First-principles data

Calculations on a Se-on-Br substitution (SeBr) in K4Br3Cl (Pm-3m, cubic) (1 in 12) with DFT (PBE) yield a net spin moment of the cell of 1 μB and a largest spin moment on one atom of 0.349 μB.